Calculated properties

When rhombohedral Mo-Ru-Co compound Mo₃Ru₃Co [R3m] is calculated with PET-OMat-S (machine-learned potential), the C44 is 86.26 GPa, the ν_VRH is 0.334, the polycrystalline P-wave velocity is 5.841 km/s, the transverse acoustic velocity vT in polycrystalline form is 2.917 km/s and the Debye temperature ΘD from the average sound velocity is 401.9 K.